Simulation summary

At the DFT-r2SCAN level, the point defect v_Zn⁰ (next to 3 S and 1 Se) in Zn3SSeTe in P3m1, No. 156 (36-atom supercell) (remark: doubtful: the moment doesn't fit the electron count, so bands are partly filled on this k-mesh) shows a calculated widest DOS gap near the Fermi level EF of 1.514 eV and a calculated highest occupied to lowest unoccupied eigenvalue gap of 0.000 eV.

According to DFT-PBEsol, a (0 1 0) slab of PdNiSi2 (palladium nickel silicide) in Pmc21, No. 26 (d_slab = 11.7 Å) has a work function of 4.37 eV.

According to DFT-PBEsol, an AlBNSb(11-20) slab in R3m, No. 160 (d_slab = 10.2 Å) has a density of states N(E) averaged over approximately EF ± 0.2 eV of 0.136 states/eV per atom.

At the DFT-PBEsol level, a (11-20) film of MgAl2Si2 (about 8 Å thick (on the ordered crystal's own axes)) shows a work function of 4.28 eV.

At the DFT-PBEsol level, a MgCd3SSe3(11-20) slab in R3m, No. 160 (d_slab = 8.5 Å) shows an average nearest-neighbour interatomic distance of 2.528 Å, a film thickness measured between the outermost atomic centers of 6.984 Å and a minimum nearest-neighbour distance of 2.464 Å.

According to B3LYP, Se substituting for P in B2PN in P-4m2 (1 in 8) (remark: doubtful) has a M_tot per cell of 0.000 Bohr magnetons and a maximum spin magnetic moment on a single atom of 0.000 Bohr magnetons.

According to HSE06@PBE, ordered Mg0.5Hg0.5S in R3m, No. 160 has a calculated widest DOS gap near the Fermi level EF of 1.710 eV and a calculated highest occupied to lowest unoccupied eigenvalue gap of 1.710 eV.

According to r2SCAN+D3(BJ), a sheet of ordered W0.5Mo0.5Se2 in C2/m, No. 12 (2 layers thick) has an ionisation energy of 5.19 eV.

According to r2SCAN+D3(BJ), a wurtzite AlAs(10-10) slab (d_slab = 14.0 Å) has an electron affinity of 3.78 eV. As measured, AlAs (F-43m) has an electron affinity of 3.5 eV (approximate value).

According to rev-vdW-DF2, a sheet of FeNiCl4 (iron nickel chloride) in C2/m, No. 12 (1L) has a maximum spin magnetic moment on a single atom of 3.544 Bohr magnetons.

According to PBEsol+D3(BJ), the point defect Ga_Sn in 1T-SnSe2 (1 of 9 replaced) (remark: doubtful: it includes the strain energy of another functional's geometry) has a substitution energy of 0.56 eV.

According to DFT (LDA), the (11-20) surface of MgZnO2 in R3m (6.4 Å film) has a surface formation energy of 1.41 J m-2.

According to DFT-r2SCAN, the point defect Sn_Sb (next to 1 Al and 3 In) in In2Al3Sb2As3 in Cm, No. 8 (1 of 6 replaced) (remark: doubtful: the moment doesn't fit the electron count, so bands are partly filled on this k-mesh) has a M_tot per cell of 0.556 Bohr magnetons and a maximum spin magnetic moment on a single atom of 0.093 Bohr magnetons.

According to DFT-r2SCAN, the point defect Zn_Ga in In5GaAs6 (indium gallium arsenide) in P-4m2, No. 115 (1 of 4 replaced) has a length of lattice vector a of 4.286 Å, a lattice parameter c of 17.95 Å, an average distance from the dopant site to its 4 nearest neighbors of 2.497 Å and a volumetric strain based on volume per atom of -0.156 %.

At the r2SCAN+D3(BJ)-ATM level, a neutral Nb vacancy (site 1 of 3) in NbVN2 in P-6 (36-atom cell) shows a density of states N(E) averaged over approximately EF ± 0.4 eV of 0.203 states/eV per atom.

According to DFT-PBE, the (11-20) surface of Al2O3 in R3m (7.5 Å film) has an ionisation energy of 6.56 eV.

According to DFT-PBE, Be3La2P4 (beryllium lanthanum phosphide) in P-6m2, No. 187 has a length of lattice vector a of 7.411 Å, a lattice parameter c of 4.222 Å, a ρ of 3.545 g/cm3, an average nearest-neighbour interatomic distance of 2.303 Å and an average bond length from P to its 2 closest atoms of 2.147 Å.

At the DFT-PBE level, the point defect Si_Ga (site 2 of 4) in Ga2AlN2P in Cm, No. 8 (1 of 8 replaced) shows a length of lattice vector a of 18.73 Å, a length of lattice vector b of 3.391 Å, a lattice parameter c of 5.921 Å, an average distance from the dopant site to its 4 nearest neighbors of 1.936 Å and a volumetric strain based on volume per atom of 2.932 %.

According to SevenNet-l3i5+D3(BJ) (machine-learned potential), ScAlIn2O6 (scandium aluminum indium oxide) in R3, No. 146 has an E_f of -2.45 eV per atom.

According to DFT-PBEsol, the (11-20) surface of PbSnSSe in R3m (6.3 Å film) has an ionisation energy of 4.28 eV.

According to DFT-PBE, an intermetallic Al2Cu(10-10) slab in P-3m1, No. 164 (d_slab = 7.5 Å) has a work function of 4.13 eV.

At the DFT-r2SCAN level, an intermetallic CoNi6(1 0 0) slab in C2/m, No. 12 (d_slab = 5.0 Å) shows a density of states N(E) averaged over approximately EF ± 0.2 eV of 1.154 states/eV per atom, a spin polarization near EF of -70.92 % and a maximum spin magnetic moment on a single atom of 1.915 Bohr magnetons.

At the AM05 level, the point defect v_P⁰ (site 2 of 3) in ordered Ta0.4Nb0.6P in P-6m2, No. 187 (30-atom supercell) shows a calculated highest occupied to lowest unoccupied eigenvalue gap of 0.000 eV.

According to optB88-vdW, HfTi2MoN2 (hafnium titanium molybdenum nitride) in C2, No. 5 has a density of states N(E) averaged over approximately EF ± 0.4 eV of 0.612 states/eV per atom.

According to DFT-PBEsol, a CuPt-ordered In0.5Ga0.5P(11-20) slab in R3m, No. 160 (d_slab = 8.0 Å) has an ionisation energy of 5.31 eV.

At the DFT-PBE level, the (010) surface of M'-YTaO4 in P2/c (5.5 Å film) shows an electron affinity of 2.96 eV.

According to PBE+D3(BJ), the point defect v_Cl⁰ in CdCl2 (cadmium chloride) in R-3m, No. 166 (48-atom supercell) has a M_tot per cell of 1 Bohr magnetons and a maximum spin magnetic moment on a single atom of 0.063 Bohr magnetons.

At the DFT (LDA) level, a sheet of HfSnS3Se in Cm, No. 8 (1L) shows an E_f of -0.94 eV per atom.

According to DFT-PBEsol, a (0001) film of intermetallic AgMg3 (~12 Å thick, outermost Ag replaced by Zn) has a work function of 3.93 eV.

At the DFT-PBEsol level, Pb substituting for P (site 1 of 2) in a sheet of AgP2BiS6 (1 in 6) shows a calculated widest DOS gap near the Fermi level EF of 0.908 eV and a calculated highest occupied to lowest unoccupied eigenvalue gap of 0.000 eV.

According to DFT-r2SCAN, a (0 1 0) slab of Nb2O5 (niobium oxide) in Pmmn, No. 59 (d_slab = 6.4 Å) has an ionisation energy of 6.09 eV. As measured, Nb2O5 (phase not stated) has an ionisation energy of 7.79 eV.

At the PBE0 level, Cd2ZnS2Se in P3m1, No. 156 shows a calculated widest DOS gap near the Fermi level EF of 2.758 eV and a calculated highest occupied to lowest unoccupied eigenvalue gap of 2.758 eV.